Calculated properties

Within GW (G0W0@r²SCAN), Sr<sub>2</sub>CaO<sub>3</sub> (space group Fddd) is found to have a theoretical least direct gap of 5.83 eV, a quasiparticle weight at valence top of 0.77, a quasiparticle weight at conduction bottom of 0.85, a theoretical band gap with spin-orbit coupling of 5.81 eV and a theoretical least direct gap with spin-orbit coupling of 5.81 eV.